formula; symmetry; theory; specific surface energy [J/m²]
Sr8CoBi3N3 (001) surface; P4/mmm; r²SCAN+rVV10; 0.8